We ran HSE06+D3(BJ) on C20H14N2S6 (space group P21/c) and found that its computed energy gap is 1.7 eV.
We ran DFT (LDA) on TiTa4Re5 (space group P4/mmm) and found that its computed energy gap is 0.0 eV.
When MgPb2Zn3Te6 (space group P3m1) (on the lattice of MgHg2Zn3Te6) is calculated with HSE12s, the computed energy gap is 1.0 eV.
We ran DFT-HSE06 on Ca2Au2STeF2 (space group P4mm) and found that its computed energy gap is 0.8 eV.
We ran r2SCAN0 on Ag6Si2O7 (silver pyrosilicate) (space group P2/c) (under uniaxial strain of +3% in the [010] direction) and found that its computed energy gap is 2.4 eV.
We ran DFT-PBEsol on Cd2Zr3O8 (space group C2/m) (+0.5% (010) biaxial strain) and found that its computed energy gap is 3.2 eV.
We ran DFT-r2SCAN on TiMnPdCd (space group Pmmm) (-1.5% (010) biaxial strain) (remark: doubtful) and found that its computed energy gap is 0.0 eV.
We ran DFT-PBEsol on cubic perovskite cesium manganese chloride (-1.5% (001) biaxial strain) and found that its computed energy gap is 2.3 eV.
We ran WC on CrMoCN (space group P3m1) (+2% (0001) biaxial strain) and found that its computed energy gap is 0.0 eV.
When SnZrO3 (space group Amm2) (+1% biaxial strain in the (010) plane) is calculated with DFT-HSE06, the computed energy gap is 2.9 eV.
When Ti2Nb4Ni9 (space group P-1) is calculated with HSE12s, the computed energy gap is 0.0 eV.
When MnAg5 (space group Cmmm) is calculated with HISS, the computed energy gap is 0.0 eV.
We ran DFT-HSE06 on Mg2NiGa3 (space group R-3m) and found that its computed energy gap is 0.0 eV.
We ran DFT-PBEsol on SrSc2S3O (space group Cmc21) (+2.25% (001) biaxial strain) and found that its computed energy gap is 1.0 eV.
We ran DFT-HSE06 on Ba4IrSe6 (space group R-3c) and found that its computed energy gap is 0.0 eV.
When AlGeTaO6 (space group P42nm) (+3% uniaxial deformation along [001], cell otherwise fixed) is calculated with DFT-HSE06, the computed energy gap is 3.6 eV.
When Rb3TcO4 (space group I-42m) (under uniaxial strain of +1% in the [100] direction) is calculated with mBJ, the computed energy gap is 1.6 eV.
When BaFeS2O8 (space group P-3m1) (under uniaxial strain of +1.5% in the [0001] direction) is calculated with MS-PBEl, the computed energy gap is 0.9 eV.
We ran DFT-HSE06 on Fe3PbTe2 (space group P63/mmc) and found that its computed energy gap is 0.0 eV.
We ran DFT-HSE06 on Pb6S5Se (space group C2/m) (+1.6% uniaxial strain along [100]) and found that its computed energy gap is 0.7 eV.
We ran HSE06+D3 on WMo2S2Se4 (space group Cm) (-1.2% biaxial strain in the (001) plane) and found that its computed energy gap is 1.5 eV.
When Pd3Mn7 (space group C2/m) (using the Pd3Ni7 cell parameters) is calculated with DFT-HSE06, the computed energy gap is 0.0 eV.
When HgMoF6 (space group P63/mmc) is calculated with DFT-r2SCAN, the computed energy gap is 0.6 eV.
We ran vdW-DF on SnPt2S2Se4 (space group P3m1) (+2.4% uniaxial deformation along [1-100], cell otherwise fixed) and found that its computed energy gap is 0.0 eV.